PBEsol gives the Zn_Ag defect in a sheet of Ag2Cl6Hf (1 in every 8 substituted) (remark: doubtful) a total magnetic moment per cell of 0.500 μ_B and a highest spin moment of any atom of 0.072 μ_B.
r²SCAN predicts that the Cu_Sn defect in tetragonal perovskite O3SnTi (1 in every 8 substituted) has a total magnetic moment per cell of 1 μ_B and a highest spin moment of any atom of 0.632 μ_B.
r2SCAN+D3(BJ) gives the V_Cl[0] defect in ClCsF2 (space group Pnnm) (supercell size: 32 atoms) a total magnetic moment per cell of 1 μ_B and a highest spin moment of any atom of 0.310 μ_B.
r2SCAN+rVV10 predicts that a neutral Ti interstitial in MnTiF6 (space group R-3) (32-atom cell) has a total magnetic moment per cell of 24 μ_B and a highest spin moment of any atom of 4.397 μ_B.
PBEsol predicts that the Se_F defect in F2O4Pb2S (space group C2/c) (1 in every 8 substituted) has a total magnetic moment per cell of 1 μ_B.
optB88-vdW gives the Ir_Nb defect in Ba2LaNbO6 (space group C2/m) (1 in every 4 substituted) a total magnetic moment per cell of 2 μ_B.
r2SCAN+D3(BJ)-ATM gives Ta substituting for Zr in ZrSnPtS6 (space group P3m1) (1 in 4) (remark: doubtful) a total magnetic moment per cell of 0.124 μ_B and a highest spin moment of any atom of 0.039 μ_B.
PBEsol predicts that Al substituting for Si in a sheet of SiP (1 in 32) has a total magnetic moment per cell of 1 μ_B and a highest spin moment of any atom of 0.076 μ_B.
PBEsol predicts that the V_Ba[0] defect (site 1 of 2) in Ba2BiNbO6 (space group R3) (supercell size: 30 atoms) (remark: doubtful) has a total magnetic moment per cell of 0.249 μ_B and a highest spin moment of any atom of 0.083 μ_B.
PBEsol predicts that the F_i[0] defect in BrClFrI (space group R3m) (supercell size: 32 atoms) has a total magnetic moment per cell of 1 μ_B and a highest spin moment of any atom of 0.287 μ_B.
DD-RSH-CAM predicts that the Te_As defect in AsNaRb2 (space group P6_3/mmc) (1 in every 8 substituted) has a total magnetic moment per cell of 1 μ_B and a highest spin moment of any atom of 0.010 μ_B.
r2SCAN+rVV10 gives Ga substituting for Ti in pyrochlore Lu2Ti2O7 (space group Fd-3m) (1 in 8) a total magnetic moment per cell of 0.981 μ_B and a highest spin moment of any atom of 0.075 μ_B.
HSE06 gives the Ni_Fe defect in FeIn8La2 (space group P4/mmm) (1 in every 4 substituted) (remark: not the ground state; doubtful) a total magnetic moment per cell of 8.585 μ_B.
r2SCAN+rVV10 predicts that the Ru_Ge defect in orthorhombic CuGeO3 (space group Pmma) (Ru doping level: 12.5%) (remark: not the ground state) has a total magnetic moment per cell of 8 μ_B and a highest spin moment of any atom of 0.714 μ_B.
PBEsol+SOC predicts that the Ni_Mg defect in MgO6Ta2 (space group P4_2/mnm) (1 in every 4 substituted) has a total magnetic moment per cell of 1.998 μ_B, a highest spin moment of any atom of 1.546 μ_B and a maximum absolute site-resolved orbital moment m_orb of 0.152 μ_B.
MS0 predicts that the Re_Ta defect in KO3Ta (space group Pm-3m) (1 in every 7 substituted) has a total magnetic moment per cell of 2 μ_B and a highest spin moment of any atom of 1.325 μ_B.
r²SCAN predicts that the Ti_In defect in Al2BInN4 (space group P-42m) (1 in every 8 substituted) has a total magnetic moment per cell of 0.926 μ_B and a highest spin moment of any atom of 0.047 μ_B.
HSE06+D3(BJ) gives the Zn_Al defect (site 2 of 4) in ordered AlTe0.5Se0.5 (space group P3m1) (1 in every 16 substituted) (remark: doubtful) a total magnetic moment per cell of 0.500 μ_B and a highest spin moment of any atom of 0.045 μ_B.
BLYP gives the V_Ge[0] defect in GeO4Ti (space group I4_1md) (supercell size: 48 atoms) (remark: doubtful: the moment doesn't fit the electron count, so bands are partly filled on this k-mesh) a total magnetic moment per cell of 2.866 μ_B and a highest spin moment of any atom of 0.632 μ_B.
r²SCAN gives the P_O defect in α-Ga2O3 (space group R-3c) (1 in every 24 substituted) a total magnetic moment per cell of 1 μ_B and a highest spin moment of any atom of 0.370 μ_B.
Hartree-Fock predicts that the Co_Al defect in AlGaMg3N4 (space group Cc) (1 in every 4 substituted) has a total magnetic moment per cell of 4 μ_B and a highest spin moment of any atom of 3.455 μ_B.
DD-RSH-CAM predicts that Ir substituting for Ga in zinc-blende GaAs (space group F-43m) (1 in 16) has a total magnetic moment per cell of 1.998 μ_B and a highest spin moment of any atom of 1.031 μ_B.
PBEsol predicts that the V_Si[0] defect in Han purple (BaCuO6Si2) (space group I4/mmm) (supercell size: 40 atoms) has a total magnetic moment per cell of 0.000 μ_B and a highest spin moment of any atom of 0.059 μ_B.
LDA gives a neutral Ti-on-Ge antisite in TiIrCoGe (space group I-4m2) (32-atom cell) (remark: doubtful: the moment doesn't fit the electron count, so bands are partly filled on this k-mesh) a total magnetic moment per cell of 0.668 μ_B and a highest spin moment of any atom of 0.158 μ_B.